Computed values

CrRu3(11-20) slab in P-6m2, hexagonal, film 6.7 angstroms in thickness by HSE06 => calculated band gap 0.00 eV
Rb2K2Zn2SiGe in Amm2, orthorhombic by r2SCAN0 => calculated band gap 1.51 eV
MnPtFe10 in P1 by r2SCAN => calculated band gap 0.00 eV
Sr4PSbICl in P2/m, monoclinic by TM => calculated band gap 1.03 eV
K2NaTiOF5 in I4mm, (100) surface, 5.9 Å film by HSE12s => calculated band gap 6.69 eV
ZrTaSi in I4/mmm, tetragonal by HSE06 => calculated band gap 0.00 eV
CaSb2O4 in C2/m, sheet, 1 layer by HSE06+D3(BJ) => calculated band gap 4.12 eV
Ru2NiAl2 in I4mm, (110) surface, 6.2 Å film by optB86b-vdW => calculated band gap 0.00 eV
IrRhCoCu(11-20) slab in P3m1, trigonal, film 7.9 angstroms in thickness by r2SCAN => calculated band gap 0.00 eV
Cs2MgCdSb2 in P-4m2, tetragonal by mBEEF => calculated band gap 0.38 eV
Zr3TaSe7Te in Cm, monoclinic by HSE06+D3(BJ) => calculated band gap 0.00 eV
Ca5MgS6 in C2/m, monoclinic by PBEsol => calculated band gap 2.29 eV
HfPt2S6 in R-3, rhombohedral, two-dimensional (2D) nanosheet, 3-layer-thick film by rVV10 => calculated band gap 1.21 eV
HfTiSSe3 in Pm by HISS+SOC => calculated band gap 0.67 eV
TaNbWSi6 in Fmm2, orthorhombic by r2SCAN => calculated band gap 0.00 eV
TeP2O6F2 in P-3, trigonal by DD-PBE0 => calculated band gap 6.53 eV